Relaxed structures from a DFT study of these cases:
- an O vacancy with added 2 H near the interface of monoclinic HfO2(001) on amorphous SiO2
- an O vacancy near the interface of monoclinic HfO2(001) on amorphous SiO2

They can include metastable forms and reference structures, such as a clean host or a free molecule. Learned potentials proposed many of the starting structures, and made any amorphous part.

A periodic cell (H2Hf50O177Si39, charge -2), relaxed in HSE06:
268
Lattice="11.4649 0 0 0.1224 11.5557 0 0 0 26.6217" pbc="T T T"
O 10.504 1.834 0.107
O 0.518 4.094 0.058
O 2.868 8.658 0.08
O 7.936 8.842 0.103
O 3.459 11.34 0.081
O 1.167 6.745 0.204
O 6.173 4.175 0.311
O 2.771 2.317 0.498
O 9.627 5.313 0.515
O 0.58 9.321 0.507
O 7.454 0.273 0.612
O 5.441 7.05 0.747
Hf 5.684 11.425 0.711
Hf 3.537 6.803 0.969
Hf 9.992 9.029 0.988
Hf 0.782 2.248 1.237
Hf 7.764 4.499 1.272
Hf 9.116 0.804 1.421
Hf 4.74 3.215 1.408
Hf 0.123 5.602 1.603
Hf 2.407 10.115 1.552
Hf 6.816 7.996 1.691
O 1.2 0.334 1.764
O 8.32 2.698 1.815
O 3.628 4.92 1.751
O 5.871 9.749 1.89
O 10.622 7.367 2
O 5.472 1.456 2.352
O 10.122 10.701 2.383
O 0.907 3.79 2.546
O 7.739 6.181 2.466
O 3.286 8.373 2.549
O 10.821 1.756 2.736
O 8.613 8.678 2.719
O 6.303 4.023 2.83
O 1.688 6.281 2.805
O 3.868 10.978 2.762
O 3.548 2.87 3.214
O 10.32 5.132 3.221
O 1.245 9.754 3.243
O 8.139 0.571 3.28
O 5.876 7.591 3.484
Hf 0.218 0.02 3.66
Hf 7.152 2.309 3.718
Hf 2.625 4.635 3.711
Hf 9.486 6.989 3.737
Hf 4.838 9.369 3.757
Hf 3.976 1.07 4.042
Hf 1.768 7.951 4.134
Hf 8.659 10.31 4.118
Hf 10.861 3.372 4.179
Hf 6.318 5.703 4.207
O 1.941 0.804 4.394
O 8.861 3.054 4.507
O 4.324 5.395 4.48
O 6.652 10.03 4.466
O 11.226 7.566 4.558
O 5.862 1.344 5.025
O 10.543 10.589 5.023
O 1.318 3.663 5.096
O 8.221 5.955 5.116
O 3.638 8.278 5.134
O 11.166 1.495 5.325
O 4.381 10.748 5.332
O 6.617 3.802 5.388
O 2.073 6.102 5.404
O 8.962 8.414 5.375
O 3.597 2.073 5.882
O 1.354 9.014 5.864
O 8.275 11.319 5.913
O 10.508 4.406 5.95
O 5.954 6.613 6.05
Hf 1.601 1.757 6.295
Hf 6.278 10.954 6.331
Hf 8.484 4.09 6.37
Hf 3.924 6.373 6.403
Hf 10.859 8.632 6.358
Hf 9.897 0.448 6.709
Hf 5.317 2.767 6.746
Hf 3.103 9.673 6.747
Hf 0.79 5.084 6.815
Hf 7.669 7.396 6.859
O 2.136 11.471 7.02
O 8.983 2.268 7.125
O 6.701 9.151 7.132
O 4.387 4.556 7.15
O 11.33 6.87 7.228
O 6.224 1.059 7.648
O 10.858 10.307 7.611
O 1.656 3.357 7.703
O 3.98 7.992 7.716
O 8.577 5.67 7.769
O 0.1 1.302 7.933
O 4.772 10.554 7.911
O 7.03 3.637 7.992
O 2.464 5.917 8.037
O 9.371 8.203 8.027
O 1.882 9.294 8.405
O 8.829 0.109 8.492
O 4.28 2.433 8.518
O 11.164 4.706 8.609
O 6.684 7.052 8.705
Hf 7.913 1.892 8.911
Hf 1.075 11.118 8.86
Hf 3.337 4.205 9.003
Hf 10.243 6.522 9.083
Hf 5.566 8.839 9.095
Hf 4.725 0.565 9.3
Hf 0.163 2.891 9.379
Hf 2.521 7.641 9.444
Hf 9.353 9.861 9.358
Hf 7.099 5.233 9.465
O 2.701 0.256 9.635
H 3.826 9.469 9.74
O 7.39 9.577 9.694
O 9.649 2.434 9.869
O 5.132 4.782 9.889
O 0.541 7.08 9.912
O 6.61 0.86 10.237
O 11.255 10.127 10.177
O 2.015 3.132 10.292
O 4.417 7.396 10.255
O 8.989 5.351 10.385
O 0.457 0.977 10.536
O 7.361 3.288 10.539
O 2.822 5.495 10.661
O 9.71 7.883 10.716
O 4.316 1.655 11.049
O 2.086 8.785 11.113
O 8.972 10.961 11.104
H 5.793 8.85 11.24
O 11.263 3.862 11.258
Hf 2.329 1.187 11.502
O 6.746 6.135 11.519
Hf 9.223 3.624 11.587
Hf 4.719 5.896 11.621
Hf 7.005 10.387 11.566
Hf 0.141 8.219 11.693
Hf 3.957 9.506 11.685
Hf 6.133 2.184 11.779
Hf 10.745 11.499 11.809
Hf 1.564 4.562 12.044
O 3.06 11.124 12.29
Hf 8.434 7.064 12.412
O 5.034 3.833 12.526
O 7.799 8.841 12.516
O 1.458 6.83 12.571
O 11.049 9.817 12.697
O 9.636 1.612 12.8
O 2.548 2.867 12.846
O 7.178 0.654 12.869
O 4.025 7.702 12.875
O 7.623 3.052 13.038
O 0.694 0.65 13.143
O 9.373 4.906 13.107
O 5.44 10.48 13.06
O 10.499 7.049 13.205
O 3.307 5.388 13.288
Si 4.002 3.08 13.535
Si 2.759 6.903 13.522
O 4.78 1.579 13.597
Si 8.237 1.67 13.618
O 0.49 4.749 13.688
Si 10.605 5.555 13.942
Si 5.023 0.026 14.194
O 1.609 9.841 14.266
O 8.078 6.861 14.41
Si 0.814 11.278 14.447
O 2.369 7.434 15.015
O 3.869 3.472 15.059
O 10.779 10.988 15.056
O 3.907 11.076 15.062
O 8.183 1.65 15.252
O 6.116 0.21 15.373
Si 1.646 8.796 15.501
O 10.418 5.357 15.555
O 8.985 9.054 15.616
O 1.481 0.402 15.723
Si 8.233 7.612 15.793
O 0.105 8.614 15.947
Si 10.383 9.731 16.002
Si 6.874 1.352 16.198
Si 2.882 11.125 16.278
O 5.985 2.707 16.435
O 6.776 7.838 16.44
Si 4.596 3.555 16.474
O 2.465 9.593 16.669
O 4.769 5.133 16.774
O 9.009 6.833 17.024
Si 10.251 5.81 17.081
O 3.53 2.966 17.528
O 10.292 10.293 17.506
O 3.385 0.314 17.562
O 0.134 6.543 17.6
O 7.2 0.756 17.672
O 4.566 7.686 17.658
Si 6.072 8.302 17.788
Si 4.193 6.125 17.916
O 6.293 9.889 17.891
O 2.615 5.975 18.129
O 10.031 4.635 18.23
Si 3.069 1.681 18.364
O 1.497 1.72 18.709
Si 7.037 11.074 18.696
Si 1.198 6.349 18.782
Si 10.08 10.572 19.058
O 6.635 7.69 19.197
O 4.965 5.644 19.253
O 8.479 10.675 19.342
O 10.742 0.369 19.452
O 1.334 7.698 19.643
O 3.969 1.708 19.691
Si 10.714 4.362 19.699
O 0.657 5.164 19.743
Si 0.388 1.458 19.858
O 10.757 9.383 19.935
O 5.981 11.399 19.876
O 11.022 2.82 20.034
Si 6.122 6.423 20.051
O 7.364 5.445 20.318
Si 0.735 8.906 20.5
O 1.834 10.107 20.455
Si 4.829 0.782 20.68
O 9.782 4.859 20.93
O 1.197 0.98 21.201
O 5.825 1.729 21.515
O 5.443 6.823 21.475
O 3.818 11.528 21.549
Si 8.315 5.021 21.55
Si 2.214 11.22 21.583
O 5.213 4.205 21.995
O 0.558 8.472 22.053
O 7.737 3.605 22.151
Si 6.237 3.01 22.381
Si 5.021 5.71 22.572
O 8.279 6.213 22.668
O 1.732 10.593 23.016
O 3.531 5.841 23.112
Si 0.746 9.331 23.41
O 6 5.856 23.845
O 6.056 2.482 23.905
O 10.775 9.83 23.923
Si 7.391 6.633 23.98
O 7.104 8.191 24.245
O 10.13 0.706 24.331
O 11.233 2.986 24.425
O 1.704 4.673 24.366
O 8.281 10.412 24.485
O 3.532 1.451 24.588
Si 3.207 5.187 24.572
O 1.323 8.409 24.596
O 10.71 5.504 24.755
Si 9.806 10.768 24.797
Si 4.805 2.447 24.911
O 4.147 3.909 24.914
Si 0.326 4.361 25.076
Si 11.097 1.61 25.214
O 8.156 6.047 25.276
Si 7.269 9.43 25.304
O 1.134 1.065 25.647
O 3.433 6.231 25.715
O 5.946 10.222 25.718
Si 9.688 6.228 25.774
Si 2.762 1.108 25.98
O 10.143 7.733 25.997
Si 1.369 8.225 26.199
O 5.21 1.855 26.375
O 9.973 10.76 26.405
